formula & symmetry & case & theory & remark & result \\
\hline
monoclinic HfO2 & P21/c & La on Hf's site next to Nb on Hf's site, charge -1, spin 1/2, about C1 symmetry, nucleus: O with 1 Nb at 2.04 Å and 2 Hf at 2.07 to 2.12 Å, 2.04 Å from the atom with the most spin & DD-PBE0 on HSE06 geometries & the sign means little, as η is near 1 & oxygen-17 quadrupole coupling constant (QCC) 1.70 MHz \\
MgF$_2$(110) facet & - & ligand transfer F* + SiCl(CH3)3 → Cl* + SiF(CH3)3, which hands Cl to a top Mg atom (originally bonded to 5 F), 1.58 nm² surface cell & HSE06-D3(BJ)//r2SCAN+rVV10 & not checked against measurements & E(most strongly bound state found) − E(separated reactants) -1.49 eV \\
added Ni atom in a-Al$_2$SiO$_5$ & - & charge state q = +1, lowest-energy site per supercell, averaged over supercells & r²SCAN & this method missed its lab check; a learned potential made the glass & NN distance around Ni 1.94 angstrom \\
argutite (germanium dioxide) & - & Cd$_{\mathrm{Ge}}$, μ$_{tot}$(q = 0) = 2 μB, μ$_{tot}$(q = -1) = 1 μB & r²SCAN & such energies were too low in their lab check & vertical emission energy for radiative electron capture at charge state 0 1.69 eV; vertical optical ionization energy, hole to the valence band, initial charge state 0 0.82 eV \\